{"compound": "hydroxylated (001) face of monoclinic-phase ZrO₂ bearing 7.5 bridging OH groups per square nanometer", "system": "surface Zr atom (bonded to 6 O, and to O of the adsorbate; 1.1 Å below the adsorbate-free surface's top heavy atom) beside the adsorbed product of the step O-Hf(C5H5)(NMe2)2* + H2O → O-Hf(C5H5)(NMe2)(OH)* + HNMe2 (earlier: HfCp(NMe2)3 binds at O-H and loses NMe2 as HNMe2), surface concentration Γ = 0.93 nm⁻²", "method": "r2SCAN ΔSCF on r2SCAN+rVV10 geometries", "remark": "its lab check passed, but had no case like this; the product may have lower forms; less sure, as electrons probably drifted into a level that the hole pulls down; less sure for a transition metal in a compound", "core-level Zr 3d5/2 binding-energy shift (relative to the substrate's own line) [eV]": -0.21, "final-state (screening) part of the Zr 3d5/2 shift (relative to the substrate's own line) [eV]": 0.11}
{"compound": "the gas-phase insertion WO2Cl2 + GeH2 → WO2(GeH2Cl)Cl", "method": "PW6B95-D3(BJ)//ωB97X-D3(BJ)", "remark": "the same calculation in ωB97M-V missed its lab check on activation energies", "transition-state enthalpy at 298 K (relative to the separated reactants, singlet path, step 2 of 2) [kJ/mol]": -125.2}
{"compound": "interstitial O near the interface of orthorhombic HfO2(100) on amorphous SiO2", "system": "1.2 Å into the amorphous SiO2 from interface 1, bonded to 2 O at charge +2, bonded to 1 Hf + 1 Si at charge -2", "method": "DFT-HSE06", "remark": "one site in one model; the defect moves or rebonds away from this site; its depth differs with its charge", "net spin moment (charge state +1) [μB]": 1, "length of the O atom's shortest bond, to O (charge state +1) [Å]": 1.322, "intrinsic atomic orbital (IAO) charge of the O atom (charge state +1) [e]": -0.16, "largest Hirshfeld spin of one atom, on O (charge state +1) [μB]": 0.69}
{"compound": "beryllium-doped 4H-SiC (P6_3mc) containing 3.0×10²¹ cm⁻³ of substitutional Be_Si (6.25% of that sublattice)", "system": "periodic neutral impurity centers of 3m symmetry, hexagonal site with a first shell of 4 C, pristine r2SCAN lattice vectors, non-SOC calculation", "method": "TASK on r2SCAN geometries", "remark": "not checked against measurements; another form is close in energy, and other methods may prefer it; its carriers are neither clearly free nor bound", "magnetic moment per dopant [μB]": 0.47, "magnetic moment on Be [μB]": 0.03, "magnetic moment on Be's neighbors [μB]": 0.26}
{"compound": "a-GaZnO (Ga:Zn = 5:1)", "system": "Ga atom (with a share of the trapped electrons; neighbours O at 1.90, 1.94 and 1.95 Å; H at 2.07 Å; nearest metal Ga at 2.57 Å; 1.61 Å from the defect) at an O vacancy holding one H (charge -1; as H on metal; the missing O was bonded to 3 Ga; nearest metals Ga at 1.6 Å, Ga at 1.7 Å, Ga at 2.2 Å, Ga at 3.2 Å and Ga at 3.3 Å)", "method": "DFT-r2SCAN", "remark": "such values missed their lab check; a learned potential made the glass; metals trap two of the electrons", "quadrupole coupling C_Q of ⁷¹Ga [MHz]": -20.8, "field-gradient asymmetry η": 0.85}
{"compound": "dissociation of adsorbed SiH₃CH₃ into adsorbed SiH₂CH₃ and H on the I-covered, Si-terminated NbSi₂(10-12) surface (5.2 I nm⁻²)", "system": "A = 1.53 nm²", "method": "r2SCAN+rVV10//rev-vdW-DF2", "remark": "the same calculation in rev-vdW-DF2 missed its lab check on clean surfaces' barriers; the surface itself rearranges; an adsorbed state may be short-lived; the layer rearranges into a higher form than its reference, and a lower one may exist", "activation barrier from the adsorbed reactant [eV]": 0.01}
{"compound": "β-Si₃N₄ (0001) with surface densities of 6.0 nm⁻² for NH₂ and 6.0 nm⁻² for NH", "system": "N atom (in BClH3N2; bonded to H, B and N) of the adsorbed product of the step N-BCl2* + N2H4 → N-BCl(NHNH2)* + HCl (earlier: BCl3 binds at N-H and loses Cl as HCl), surface concentration Γ = 0.67 nm⁻²", "method": "PBEsol ΔSCF on r2SCAN+rVV10 geometries", "remark": "its lab check passed, but had no case like this; the product may have lower forms", "core-level N 1s binding energy (from the vacuum level of the adsorbate-free surface, calibrated to one measured line) [eV]": 403.48, "core-level N 1s binding-energy shift (relative to the substrate's own line) [eV]": 2.93}
{"compound": "reaction Ru(EtCp)(dmpd)* → Ru(EtCp)* + dmpd* on Ru(10-15) precovered with 11.8 H per nm²", "system": "1.69 nm² cell, dmpd: 2,4-dimethylpentadienyl", "method": "RPBE//rev-vdW-DF2", "remark": "the clean surface was searched harder than the layer", "energy of the transition state less that on the clean surface, both relative to the gas [eV]": 1.96}